HSE06+D3(BJ) predicts that monoclinic Ga4Se5S [Cm, monoclinic] has a calculated E_gap of 1.65 eV.

PBEsol+D3(BJ) predicts that orthorhombic Ga5P3Se3 [Pmm2, orthorhombic] has a calculated E_gap of 0.63 eV.

r2SCAN predicts that Mg2PbSiP4 [I-4] has a calculated E_gap of 1.11 eV.

HISS predicts that cubic Zr6PtAg [Pm-3, cubic] has a calculated E_gap of 0.00 eV.